First-principles data

formula	space group	system	theory	remark	result
monoclinic gallium(III) oxide	-	Be_Ga-F_O pair, charge +1, at a 4-fold site of Ga and a 3-fold site of O, C1 symmetry, local vibrational mode: the only one, mainly a stretch of O-Be	r²SCAN	may lie within the host's longitudinal optical band	share of the mode's kinetic energy (on the defect's Be) 0.58; share of the mode's kinetic energy (on an O 1.58 Å from the defect's Be) 0.22; share of the mode's kinetic energy (on an O 1.64 Å from the defect's Be) 0.03
(001)-oriented polar orthorhombic Hf0.5Zr0.5O2 (space group Pca2_1) between short-circuited tantalum-terminated TaN(111) electrodes	-	8 cation planes across the film, ordered alloy, misfit taken up by straining the rock-salt TaN, abrupt single-domain approximation, P measured from cubic fluorite, 1/2 N inserted per terminal cation at the top interface, upward polarization	TASK on r²SCAN+rVV10 geometries	not checked against measurements; an electrode reconstructed; the film became distorted at an interface	out-of-plane electric field in the film (negative if it opposes the polarization) -0.1 MV/cm
fragmentation of surface-bound Ru(PF3)5 into surface-bound Ru(PF3)4 and PF3 on the (0001) face of ruthenium initially covered by 1.9 PF3/nm²	-	1.59 nm² of surface per periodic cell	harmonic transition-state theory on rev-vdW-DF2	this method missed its lab check on clean surfaces' barriers; any barrier to entering the layer is left out; the saddle is mainly another motion than the bond's breaking; may be too fast, as any rise to the separated fragments isn't counted; further bonds break past the saddle	log10 of the reaction probability per collision from the gas (300 °C, if the layer doesn't block it) -4.7
surface reaction Pt(CH2)(CH3)(CO)2_ads → Pt(CH3)(CO)2_ads + CH2_ads over Pt(111)	-	-	harmonic transition-state theory on RPBE//rev-vdW-DF2	a ligand is bound by another atom than usual; the barrier may be far too high, as the path may not begin at the reactant's lowest pose	log10 of the backward rate constant in s⁻¹ (300 °C, per site at unit coverages) 8.5
monoclinic hafnia	-	Rh_i center, charge 0, spin 1/2, about C1 symmetry, nucleus: O with 3 Hf at 2.07 to 2.15 Å and 1 Rh at 2.30 Å, 2.3 Å from the atom with the most spin	r²SCAN on HSE06 geometries	this charge is never the stable one; in a test radical the isotropic part was over 25% off the all-electron value	isotropic ¹⁷O hyperfine coupling a -46.7 MHz; axial ¹⁷O hyperfine coupling b (A∥ = a + 2b) -11.8 MHz
a shorted capacitor of wurtzite AlN (0001) between Pt(111) electrodes	-	8 cation planes thick, fcc Pt strained to fit the film, abrupt single-domain model, with 1/3 N removed for each outermost cation at its top interface, at the top electrode	PBEsol with a finer k-mesh on r²SCAN+rVV10 geometries	the same calculation in r2SCAN+rVV10 missed its lab check; an electrode reconstructed; includes any change in the interface's bonding	change in the electron barrier on polarization switching (pointing away from the electrode minus toward it) 1.32 eV
diffusion of the pair of substitutional Cl and a vacancy on Al sites along the coincidence interface of Al3Sc(111) with Si-terminated 3C-SiC(111)	-	surface cell ratio 4:13, misorientation 13.9°, ε1 = 4.1% and ε2 = 4.1% in SiC	r²SCAN	this method missed its lab check; an idealized interface; a lower path may exist	migration barrier (along [10-1]) 2.43 eV; migration barrier (along [-12-1]) 2.43 eV; migration barrier in the easiest direction minus the bulk's 0.83 eV; migration barrier in the easiest direction minus the bulk's, plus the segregation energy -1.45 eV
an SnS-type monolayer of PbGeTe2 (Ge and Te above, Pb and Te below)	-	relaxed from a polar start	r²SCAN	not checked against measurements	lattice constant along the armchair axis 4.750 Å; lattice constant along the zigzag axis 4.386 Å; thickness between its outer atomic planes 2.98 Å; polar displacement of the metals along the armchair axis 0.370 Å; in-plane 2D polarization 295 pC/m; electrostatic potential step (vacuum above minus below) -0.725 V
cubic magnesium aluminum oxide	No. 227	spinel structure, shear on (111) along [11-2], other stresses relaxed	r²SCAN	-	distance between the Mg-O neighbours that the load stretches most (at 0% shear strain) 1.938 Å; distance between the Mg-O neighbours that the load stretches most (at 1.4% shear strain) 1.941 Å; distance between the Mg-O neighbours that the load stretches most (at 3.5% shear strain) 1.944 Å; distance between the Mg-O neighbours that the load stretches most (at 7% shear strain) 1.950 Å; distance between the Mg-O neighbours that the load stretches most (at 10.5% shear strain) 1.957 Å; distance between the Mg-O neighbours that the load stretches most (at 14% shear strain) 1.964 Å
cubic aluminum	No. 225	freestanding nanowire (growth direction [111], diameter 2.41 nm), 199 atoms per period	RPBE on rescaled r²SCAN geometries	-	density of states at the Fermi level 0.427 states/(eV atom)
interstitial Ge defect in the near-interface region of a HfO2/SiO2/Si0.75Ge0.25(001) stack with the Si0.75Ge0.25 strained to match Si	-	0.9 Å into the Si0.75Ge0.25 from interface 4, the lower (001) face of Si0.75Ge0.25 against SiO2, bonded to 3 O at charge +2, bonded to 2 Si at charge -1	HSE	one site in one model	net spin moment (charge state -1) 1 μB; length of the Ge atom's shortest bond, to Si (charge state -1) 2.270 Å; intrinsic atomic orbital (IAO) charge of the Ge atom (charge state -1) -0.32 e; largest Hirshfeld spin of one atom, on Ge (charge state -1) 0.41 μB
wurtzite GaN	P63mc	B on Ga's site next to Sc on Ga's site, charge 0, Cs symmetry, local vibrational mode: the 6th highest of 6, mainly a stretch of N-B, in a phonon gap	r²SCAN	-	angle of the motion from the c axis (for the defect's B) 65 degrees